crystal & case & theory & remark & result \\
\hline
free-standing HfO2 slab (parent phase: polar orthorhombic Pca21, orientation: (111), cation layers: 5) & polar axis: c, adsorbed H2O: 3 per face, cell area: 45 Å² & LDA on r2SCAN+rVV10 geometries & not checked against measurements; sensitive to the arrangement of H & vacuum level of the positively polarized surface relative to the negatively polarized surface -1.91 eV \\
free-standing Hf0.5Zr0.5O2 slab (parent phase: polar orthorhombic Pca21, orientation: (101), cation layers: 8) & c as the polar axis, Hf and Zr alternating plane by plane, each face of the 37 Å² slab cell carrying 3 × (NH instead of O) & r2SCAN+rVV10 & not checked against measurements; it may have no barrier to the lower form; sensitive to the arrangement of H; only metastable & vacuum level of the positively polarized surface relative to the negatively polarized surface -1.83 eV; ΔIP vs. bare film (bulk VBM reference, mean of both surfaces) -0.63 eV \\
freestanding ZrO2 thin film with (111) surfaces and 5 cation layers derived from the cubic P-43m structure & at -6% biaxial strain, bare, held to its symmetry & PBEsol on r2SCAN+rVV10 geometries & not checked against measurements; keeps its phase only while its symmetry is held & vacuum level of the positively polarized surface relative to the negatively polarized surface -0.17 eV \\